Formula  Space group  Case  Functional  Remark  Result
TiBi2 (1 0 1)  I4/mcm  8.9 Å film  optB86b-vdW  -  work function 4.18 eV
BaBiBO4  C2/m  -  HSE03  -  computed band gap 3.97 eV
Ta3W3Mo2 (1 0 0)  Immm  8.0 Å film  HSE06  -  work function 3.98 eV
PbSrHfS4  Cmmm  -  HSE06  doubtful  mean electron effective mass 0.27 electron masses
Ag15InSn4  P4/mmm  neutral antisite Sn on the Ag sublattice (SnAg) (site 4 of 6), 40-atom cell, from the pure elements  MACE-MPA-0 (machine-learned potential)  -  formation energy 0.46 eV
YIn5O9  Cm  -  r2SCAN  doubtful: the cell and its end members may not have kept one structure  energy of mixing from Y2O3 and In2O3 in the C2/m structure 0.287 meV/atom
Sc4Pt2AgZn  R-3m  (11-20) surface, 7.0 Å film  HISS  -  density of states within about 0.2 eV of the Fermi level 0.506 states/eV per atom
Hf2SeS3  Pm  -  HSE06+D3(BJ)  -  volume 22.2 Å³ per atom